P on Si's site in beta-Si3N4 [P63/m] (charge -2, spin 1/2, about C1 symmetry, nucleus: N with 2 Si at 1.64 Å, 2.45 Å from the atom with the most spin) was studied in r2SCAN on HSE06 geometries (remark: this charge is never the stable one; in a test radical the isotropic part was over 25% off the all-electron value), where its a$_{iso}$(¹⁴N) equals 40.2 MHz and its axial part b of the ¹⁴N hyperfine interaction (A∥ = a$_{iso}$ + 2b) equals 4.68 MHz.
A vacancy of Ga in wurtzite GaN [P63mc] (charge -1, spin 1, about Cs symmetry, nucleus: N with 3 Ga at 1.86 to 1.87 Å, 3.48 Å from the atom with the most spin, mean of 2 alike) was studied in PBEsol on HSE06 geometries, where its a$_{iso}$(¹⁴N) equals 4.83 MHz, its axial part b of the ¹⁴N hyperfine interaction (A∥ = a$_{iso}$ + 2b) equals 3.52 MHz, its C$_{Q}$(¹⁴N) equals -1.22 MHz and its integrated spin magnetization in the atom's Voronoi volume equals 0.162 electrons.